Computed values

[DFT-PBEsol] Nb2Pd9Bi (P4/mmm, tetragonal), Ta_Nb defect, 1/4 substitution: ΔE_sub = -0.2 eV
[DFT-HSE06] K2TiWN4 (I-4), neutral Ti-on-K antisite (site 1 of 2), 40-atom cell (remark: doubtful): computed width of the largest electronic gap close to EF = 1.752 eV
[vdW-DF-cx] NiNb2S6 (C2/m): DOS near EF (about ±0.4 eV) = 0.206 states/eV per atom
[DFT (LDA)] TiMo2S3Se3 (Cm, monoclinic), Bi_S defect (next to 1 Mo and 2 Ti), 1/9 substitution: computed width of the largest electronic gap close to EF = 0.545 eV
[DFT (LDA)] Mg2Au2Ag (P4/mbm, tetragonal) (remark: doubtful): DOS near EF (about ±0.4 eV) = 0.288 states/eV per atom
[DFT-r2SCAN] NaCl-type CdSe, Hf_Cd defect, 1/16 substitution: computed occupied-unoccupied gap = 0.000 eV
[DFT-PBEsol] RuIr3 (C2/m, monoclinic), Ru_Ir[0] defect (site 3 of 3), Ir-rich limit, 32-atom supercell: formation enthalpy = 0.1 eV
[DFT-HSE06] Rb4In2S5 (P-1, triclinic), Hg_In defect (site 2 of 2), 1/8 substitution (remark: doubtful: it includes the strain energy of another functional's geometry): ΔE_sub = 2.9 eV
[DFT-HSE06] Cs3LaI6 (P42/m, tetragonal), Cl_I defect (5-fold site), 1/24 substitution: ΔE_sub = -0.8 eV
[r2SCAN+rVV10] Cr3Pt5 (Cmmm, orthorhombic): ΔHf = -0.3 eV per atom
[DFT-HSE06] SrZnO2 (P3121, trigonal), (10-10) face, 11.4 Å thick film: surface energy = 1.0 J m-2
[DFT-r2SCAN] CuAl2-type FeGe2: lattice parameter a = 5.928 Å, cell parameter along the c axis = 4.909 Å, crystal density = 7.745 g cm⁻³, average nearest-neighbor distance = 2.523 Å, shortest interatomic distance d_min = 2.454 Å [experiment: a = 5.9, c = 4.94 Å (tetragonal), density 7.7 g/cm³ (tetragonal)]